[B2GP-PLYP-D3(BJ)//ωB97X-D3(BJ)] the gas-phase ion-pair formation e⁻ + ReO3 → ReO2⁺ + O⁻ + e⁻ (remark: not checked against measurements; a ground state's spin is unsure): thermodynamic threshold (T = 0 K) = 14.32 eV